Calculated properties

Mg5Au4Ge (P4/mmm) / PBEsol (remark: without LO-TO splitting) / top zone-centre optical mode 278 1/cm
IrZn2Ge (P6_3/mmc) / r2SCAN / E_f -0.27 eV atom⁻¹
RbI3(001) surface (Pnma), 14.7 Å thin film / HISS / ionisation energy 7.04 eV
CaLaAgSe3 (Cmcm), neutral Se-on-Ag antisite, 36-site supercell / r2SCAN / average outward breathing displacement of the defect's nearest neighbours 0.209 angstrom / maximum host-atom displacement 0.535 angstrom
Sc2GeSb2Te7 (P-3m1), As-on-Te substitution (next to 3 Sc), 1/21 substitution / PET-OMAD-S (machine-learned potential) (remark: doubtful: it includes the strain energy of another functional's geometry) / energy of substitution 1.06 eV
Ti2TaMo2 (R-3m) / LDA (remark: without LO-TO splitting) / top zone-centre optical mode 258 1/cm
LuAgSn (P6_3mc) / r2SCAN / near-Fermi-level density of states (DOS, window half-width ≈ 0.2 eV) 0.138 states/eV per atom
Ni2CuSn4(10-11) surface (R-3m), 3.6 Å thin film / HSE06 (remark: doubtful) / work function 4.31 eV
Ti2MnTe6 (C2/m) / r2SCAN+rVV10 / near-Fermi-level density of states (DOS, window half-width ≈ 0.2 eV) 0.396 states/eV per atom / spin polarization near E_F 51.35 % / max. atomic spin moment m_s 3.714 Bohr magnetons
RbHS (P21/m) / PBEsol / theoretical widest DOS gap near the Fermi level E_F 3.043 eV / theoretical highest occupied to lowest unoccupied eigenvalue gap 3.043 eV
Mo3Re2S7Te3 (Cm), neutral S vacancy (site 4 of 7), pure-element reservoirs, 30-atom supercell / rev-vdW-DF2 (remark: doubtful: it includes the strain energy of another functional's geometry) / defect formation enthalpy ΔH_f 2.54 eV
Ca2Pd2Ag (Immm), (100) surface, 8.9 Å film / HSE12s+SOC / near-Fermi-level density of states (DOS, window half-width ≈ 0.2 eV) 0.271 states/eV per atom
MgNb2S4 (Pnnm) / PET-MAD-S 1.6+D3(BJ) (machine-learned potential) / E_f -1.56 eV atom⁻¹
Co5Pt3Ni6 (P3m1) / LDA / near-Fermi-level density of states (DOS, window half-width ≈ 0.4 eV) 1.309 states/eV per atom / spin polarization near E_F -58.55 % / max. atomic spin moment m_s 1.774 Bohr magnetons
L12 FePd3 (Pm-3m), Sb-on-Fe substitution, 11.1% Sb doping / r2SCAN / near-Fermi-level density of states (DOS, window half-width ≈ 0.4 eV) 0.706 states/eV per atom / spin polarization near E_F -45.10 % / total magnetization of the cell 35.5 Bohr magnetons / max. atomic spin moment m_s 3.595 Bohr magnetons
TiNb2Ge6 (C222) / SCAN / near-Fermi-level density of states (DOS, window half-width ≈ 0.4 eV) 0.317 states/eV per atom
BaPtAl2(001) surface (Cmcm), 3.7 Å thin film / HSE06 (remark: doubtful) / work function 3.10 eV
MgIn2Po4 (I-42m) / r2SCAN / average volume per atom 38.7 Å³/atom
In4N3As (P3m1), neutral N vacancy (site 2 of 3), 32-site supercell / vdW-DF3-opt2 / theoretical highest occupied to lowest unoccupied eigenvalue gap 0.000 eV
Mo3VS5Se3 (P3m1), neutral native Se interstitial, 36-site supercell / r2SCAN+D3(BJ) / near-Fermi-level density of states (DOS, window half-width ≈ 0.4 eV) 0.130 states/eV per atom / spin polarization near E_F -43.08 % / total magnetization of the cell 2.475 Bohr magnetons / max. atomic spin moment m_s 0.826 Bohr magnetons
Al7P4SbAs2 (P1) / PET-MAD-S 1.6 (machine-learned potential) / average volume per atom 22.3 Å³/atom
CsMg2Cd2As3 (Pmmm), neutral As interstitial, 32-atom cell, from the pure elements / r2SCAN+rVV10 (remark: doubtful: it includes the strain energy of another functional's geometry) / defect formation enthalpy ΔH_f 1.97 eV
Yb3AgHg2Ge3 (Amm2) / r2SCAN / E_f -0.58 eV atom⁻¹
Pt5In(010) surface (C2/m), 8.5 Å thin film / HSE06 / theoretical electronic band gap 0.00 eV
Ho2CN2O2 (P-3m1), Lu-on-Ho substitution, 1/8 substitution / r2SCAN / total magnetization of the cell 28 Bohr magnetons / max. atomic spin moment m_s 3.930 Bohr magnetons
CoAlGe(100) surface (P4/nmm), 9.7 Å thin film / LDA (remark: doubtful: it includes the strain energy of another functional's geometry) / E_surf 1.65 J m-2
Ru6CoCuAl8 (P4/mmm), neutral Ru vacancy (site 1 of 4), 32-atom cell / r2SCAN / average outward breathing displacement of the defect's nearest neighbours 0.019 angstrom / maximum host-atom displacement 0.049 angstrom
Zr3RuRh2(10-10) surface (P-3m1), 15.9 Å thin film / PET-OMAD-S (machine-learned potential) / E_surf 1.72 J m-2
La3N2S(11-20) surface (P-3m1), 9.5 Å thin film / optB88-vdW (remark: doubtful: it includes the strain energy of another functional's geometry) / E_surf 1.39 J m-2
Ba2Au4Ga3Sb (C222) / r2SCAN / near-Fermi-level density of states (DOS, window half-width ≈ 0.4 eV) 0.463 states/eV per atom
Ba2MgAu(110) surface (P4/mmm), 5.7 Å thin film / HSE06 / work function 2.19 eV
NbW3Mo2 (P4/mmm), neutral Mo vacancy, pure-element reservoirs, 24-atom supercell / PET-OMat-S (machine-learned potential) / defect formation enthalpy ΔH_f 3.39 eV